Calculated properties

| Formula | Space group | System | Theory | Remark | Result |
|---|---|---|---|---|---|
| ZrNbMn4 | P-3m1 | - | TASK | - | density of states within about 0.4 eV of the Fermi level 0.596 states/eV per atom; spin polarisation near the Fermi level -16.21 %; largest spin moment on one atom 3.673 μB |
| Sr₆Pt₂Au(112̄0) surface | No. 162 | 3.7 Å thick | r2SCAN | - | mean distance to the nearest neighbour 2.902 Å; distance between the film's outermost nuclei 1.994 Å; shortest distance between two atoms 2.877 Å |
| ScPt₉Sn₂ | No. 123 | Bi on the Sn site, 1 out of 4 | r²SCAN+SOC | - | density of states within about 0.4 eV of the Fermi level 0.397 states/eV per atom |
| Ca2Ru2O7 | I41/amd | P substituting for O (next to 2 Ru), 1 in 28 | r2SCAN | - | lattice constant a 7.277 Å; lattice constant c 10.21 Å; mean distance from the doped site to its 2 nearest neighbours 2.059 Å; change in volume per atom 3.024 % |
| Mn2V3O8 | C2/m | neutral Mn-on-V antisite (site 1 of 2), 26-atom cell | PBEsol | doubtful: the average over energy may be far from the value at the Fermi level itself, and can even change the other way | density of states within about 0.4 eV of the Fermi level 0.465 states/eV per atom |
| ordered Rb₀.₈K₀.₂F(001) surface | No. 87 | 11.1 Å thick | HISS | - | electron affinity 0.42 eV |
| Ge₂SnN₄ | No. 160 | - | SevenNet-0 (machine-learned potential) | - | energy of formation 0.09 eV/atom |
| MgSc14Hf | P4/mmm | neutral Sc vacancy (site 4 of 5), 32-atom cell, from the pure elements | MACE-MPA-0 (machine-learned potential) | - | defect formation energy 1.78 eV |